First-principles data

## a-InGaZnO4 model prepared by cooling at 270 K/ps, Zn atom (bonded to 6 O; 3.84 Å from the defect) at an O vacancy holding two H (charge 0; as two H on metals; the missing O was bonded to 1 In, 1 Ga and 2 Zn; nearest metals Ga at 1.8 Å, Zn at 2.0 Å, In at 2.2 Å, Zn at 2.3 Å and In at 3.6 Å)
r2SCAN results
remark: not checked against measurements; a learned potential made the glass; with the core hole its sign may differ
Zn 1s binding energy shift in the initial-state approximation, relative to the Zn mean in the pristine film: -0.35 eV
initial-state ΔBE(Zn 1s) vs. the same atom without the defect: 0.00 eV

## monoclinic HfO2 (space group P21/c), interstitial Cu, in its lowest form at each charge
DD-r2SCAN results
remark: not checked against measurements
minimum eigenvalue of the elastic dipole tensor P(q = +1), electron chemical potential at the VBM (positive for a defect that expands the host): 2.9 eV
median eigenvalue of Pij for q = +1 and EF = Ev (positive = lattice expansion): 7.2 eV
largest eigenvalue of the defect force-dipole tensor at charge +1, with the Fermi level at the valence band edge (positive when the defect expands the lattice): 13.0 eV

## amorphous SiO2 with a surface fluorine density of 4.1 nm⁻², surface F atom (bonded to Si; 0.2 Å below the surface's top heavy atom; one of 6 alike)
r2SCAN ΔSCF on r2SCAN+rVV10 geometries results
remark: its lab check passed, but had no case like this; one small patch, and a learned potential made the glass; the surface is metastable, as it has a lower form
vacuum-referenced F 1s core-level binding energy calibrated against one experimental peak: 693.22 eV

## otherwise hydrogen-covered (110) surface of silicon, reaction SiH2Br2(g) → SiH2Br* + Br* (dissociative adsorption) at two bonded surface atoms (bare Si and bare Si), cell area 1.25 nm²
rev-vdW-DF2//r2SCAN+rVV10 results
remark: not checked against measurements
ΔE_ads of the pre-reaction complex (negative when bound): -0.54 eV
energy change on forming the product from the separated reactants: -2.42 eV

## Al(CH3)3(ads) on CH3-precovered Ru(0001) with a CH3 areal density of 5.9 × 10^14 cm⁻², supercell area of 1.02 nm²
rev-vdW-DF2 results
remark: the layer rearranges into a higher form than its reference, and a lower one may exist
d(Al_ads–Ru_surf), shortest: 2.53 Å
d(C_ads–Ru_surf), shortest: 2.25 Å
longest Al–C bond in the adsorbed species: 2.28 Å

## loss of one F atom from adsorbed AlHF to the Mo(110) surface, leaving AlH* and F*
harmonic transition-state theory on rev-vdW-DF2 results
remark: this method missed its lab check on barriers
log10(k1/s⁻¹), forward step, T = 200 °C: 1.1
log10(k1/s⁻¹), forward step, T = 300 °C: 3.1
log10(k1/s⁻¹), forward step, T = 400 °C: 4.6
log10 of the reverse rate constant in s⁻¹ at 300 °C, per site at unit coverages: 9.4